Calculated properties

[DFT (r2SCAN)] MnFe₄Si₃ (manganese iron silicide) in Amm2, nitrogen interstitial defect (Nᵢ): binding energy of a single interstitial N atom = 0.21 eV, ΔV on adding one N atom = 1.3 Å3, ΔM_tot of the cell on adding one N atom = -1.94 μB
[r2SCAN+rVV10] Li₄Ba₃Si₈ (lithium barium silicide) in C2/m: calculated density = 3.44 g/cc, E_hull (compound itself excluded from the hull) = 14 meV/atom, atomization energy per atom = 3.84 eV/atom, electronic density of states at the Fermi level N(EF) = 0.09 per eV per atom
[DFT-PBEsol] Ca₂InN (calcium indium nitride) in Cmcm: formation enthalpy = -0.76 eV/atom
[DFT (r2SCAN)] K₂AgNbS₄ (potassium silver niobium sulfide) in Fddd: formation enthalpy = -1.18 eV/atom
[DFT (r2SCAN)] Tl8ZrTi7W8O40F8 in Cm, (11-1) surface (remark: may be polar): E_surf = 1.02 J/m^2
[hybrid DFT (HSE06)] Ra4SrHf5O15 in R-3m: calculated band gap = 5.22 eV
[DFT (r2SCAN)] Ca₈Mn₃N₈ (calcium manganese nitride) in C2/m, neutral vacancy on the nitrogen sublattice (V_N), N-rich: formation energy E_f = 2.31 eV
[DFT (r2SCAN)] Sc-Ti-Al compound ScTi₂Al₅ in I4/mmm: bulk modulus B = 104 GPa
[RPBE] Mn-Ir compound MnIr₇ in Fm3̄m, (111) surface plane: DFT-RPBE adsorption energy E_ads of H = -0.41 eV, DFT-RPBE adsorption energy E_ads of O = 0.43 eV, DFT-RPBE ΔΔE_ads(H − O) = -0.83 eV
[r2SCAN+D4] ordered HfSe₁.₅S₁.₅ in Pm: calculated band gap = 0.89 eV
[DD-r2SCANH with spin-orbit coupling] Zn5TeSe4 in I-4m2: calculated band gap = 2.20 eV
[hybrid DFT (HSE06)] SrAl₂Ge₂O₈ in C2/c: calculated Eg (direct) = 5.78 eV
[DFT (r2SCAN)] Ca3ZnO in Pm-3m: bulk modulus B = 52 GPa
[hybrid DFT (HSE06)] double perovskite barium manganese tungstate: calculated band gap = 3.33 eV
[r2SCAN+U] Rb16NiFe15F48 in Fmmm: largest site-resolved magnetic moment = 3.46 μB, net magnetization = 0.02 T, E(lowest non-FM order) − E(FM) = -36 meV per magnetic atom
[r2SCAN+rVV10] Ag2CuAsSe4 in I-4: formation enthalpy = -0.11 eV/atom
[DFT (r2SCAN)] Tb-Ni-Bi compound Tb₅Ni₂Bi in I4/mcm, (001) surface plane, no spin: vacuum work function = 3.77 eV
[DFT (r2SCAN)] Mg₂NbN₃ (magnesium niobium nitride) in P2₁/c, (131) surface plane: E_surf = 1.23 J/m^2
[DFT (r2SCAN)] Sr₁₀O(PO₄)₆(011̄1) surface in P3 (remark: may be polar): E_surf = 0.85 J/m^2
[DFT (r2SCAN)] La3Ru2Sn3 in Cmcm, (041) surface: E_surf = 0.74 J/m^2
[DFT (r2SCAN)] Ba₃FeNb₂O₉ (barium iron niobium oxide) in P3̄m1: calculated density = 6.44 g/cc, E_hull (compound itself excluded from the hull) = -4 meV/atom
[PBEsol against the same mixture relaxed again] Sr-Hg-Sn compound Sr₃Hg₃Sn₂ in Cmcm, compare: mixture: formation energy with respect to competing phases (PBEsol) = 18 meV/atom
[B3LYP] In₈Si₇O₂₄(AsO₄) in Cm: formation enthalpy = -2.26 eV/atom
[RPBE] Zr6CoAs2 in P-62m, compare: mixture: GGA-RPBE atomic volume = 19.86 Å³ per atom, RPBE enthalpy of formation ΔHf at 0 K = -0.700 eV/atom
[DFT (r2SCAN)] Ba-Mg-Ag compound Ba₄MgAg₃ in Pmm2: atomic volume = 38.5 Å³ per atom
[derived from a search for surface states (r2SCAN)] T2-MgAl2C2 in P-3m1: surface-to-bulk band gap ratio (semilocal DFT) = 97 %
[DFT (r2SCAN)] LiAg₃Cu₄Al₈Te₁₆(114) surface in I4̄: E_surf = 0.41 J/m^2
[r2SCAN+rVV10] Ga(NO₂)(NO₃)₄ in I4̄: calculated density = 2.51 g/cc, E_hull (compound itself excluded from the hull) = 6 meV/atom, atomization energy per atom = 3.80 eV/atom
[a learned potential, harmonic, on a structure that the potential relaxed and DFT didn't] orthorhombic Ca₃AsN: wavenumber of the lowest-lying q = 0 optical phonon computed with an ML potential (negative for an unstable mode) = 38 cm⁻¹, ω_max(Γ) (MLIP, no LO-TO splitting) = 507 cm⁻¹, lowest vibrational wavenumber among modes that double the unit cell (machine-learned force field, negative when imaginary) = 35 cm⁻¹, wavenumber of the largest imaginary mode from a machine-learned force field (written as negative, 0 if absent) = 0 cm⁻¹, upper limit of the phonon spectrum predicted by an ML potential = 508 cm⁻¹, average vibrational frequency calculated with a machine-learned force field = 220 cm⁻¹
[optB86b-vdW] MgIn₂GeN₄ in Pmn2₁: atomic volume = 13.8 Å³ per atom
[optB86b-vdW] Pt17SiO36 in P-3m1: formation enthalpy = -0.68 eV/atom
[G0W0 from r2SCAN (with r2SCAN's spin-orbit coupling added)] magnesium hafnate (MgHfO₃) in R3c: calculated direct QP gap (G₀W₀+SOC) = 7.65 eV, smallest vertical gap minus band gap by single-shot GW including spin-orbit effects = 0.00 eV